Simulation summary

N at the Σ17 (530)[001] symmetric tilt grain boundary in bcc Mo (one solute atom per 0.87 nm²) was studied in GGA-PBEsol (remark: only its sign in r2SCAN was checked against measurements), where its change in Griffith work of interfacial separation per solute atom (Rice-Wang, negative if embrittling), solute kept at the site where cleavage finds it equals -0.59 eV.